crystal & space group & system & method & remark & surface energy [J m⁻²] \\
\hline
Hf4O5(321) slab & I4/m & - & r2SCAN & - & 0.54 \\
Ag2MgHfO4(11-1) slab & C2/c & - & r2SCAN & - & 0.87 \\
Sc2HfCO2 & P63/mmc & (10-11) surface & r2SCAN & - & 1.69 \\
Rh2HfGa(101) slab & I4/mmm & - & r2SCAN & - & 2.30 \\
CuSc2AsS2 & R3m & (11-20) surface & r2SCAN+rVV10 & - & 1.11 \\
LiCu2PSe4(213) slab & I-4 & - & r2SCAN+rVV10 & may be polar & 0.53 \\
YZn(010) slab & Cmcm & - & r2SCAN & - & 0.93 \\
Y4ON & P21/m & (210) surface & r2SCAN & - & 0.99 \\
SrLaO2(O2) & Cm & (001) facet & r2SCAN & may be polar & 0.53 \\
ZnAlTaO5(11-1) slab & Cc & - & r2SCAN & - & 1.24 \\
ScSBr & R3m & (0001) surface & r2SCAN+rVV10 & - & 0.15 \\
AcNiC2(100) slab & Amm2 & spin-restricted & r2SCAN & - & 1.36 \\
ZnO & Cmcm & (001) surface & r2SCAN & - & 0.75 \\
As2S9 & R32 & (0001) surface & r2SCAN & - & 0.01 \\
ThSiTe(001) slab & I4/mmm & - & r2SCAN+rVV10 & - & 0.37 \\
Cu2ZnSnTe3Se(10-1) slab & Cm & - & r2SCAN+rVV10 & - & 0.50 \\
Sm5Ag2Sb(102) slab & I4/mcm & - & r2SCAN+rVV10 & - & 1.15 \\
Zr2AuN(20-21) slab & P63/mmc & - & r2SCAN & - & 1.59 \\
Mg3Mn3V4O16(10-11) slab & R32 & - & r2SCAN+U & may be polar & 0.97 \\
Ti2Fe2Os2AlSb(113) slab & P-4m2 & spin-restricted & r2SCAN & - & 2.66 \\
PtSn2O6 & P42/mnm & (111) surface & r2SCAN+rVV10 & may be polar & 2.00 \\
ZnGaAlTeSe3(010) slab & P1 & - & r2SCAN+rVV10 & - & 0.55 \\
ErNiAl(10-10) slab & P-62m & spin-restricted & r2SCAN & - & 1.62 \\
Y3IrO6 & R-3 & (21-31) surface & r2SCAN+rVV10 & - & 1.48 \\
chalcopyrite CuAlS2(101) slab & I-42d & - & r2SCAN+rVV10 & - & 0.78 \\
Ba4ZnO5(010) slab & Imm2 & - & r2SCAN & - & 0.43 \\
Ta4Si3N8(10-12) slab & P63/mmc & - & r2SCAN & - & 1.83 \\
MgPdTeO6(0001) slab & P312 & - & r2SCAN & - & 0.71 \\
Ca4P2O(001) slab & I-42d & - & r2SCAN+rVV10 & - & 0.88 \\
Bi2Si3O9(0001) slab & P63/m & - & r2SCAN & - & 0.47 \\
ScTi8O6(0001) slab & P-3m1 & - & r2SCAN & - & 1.31 \\
Fe8Ga & C2/m & (62-1) surface & r2SCAN & - & 2.31 \\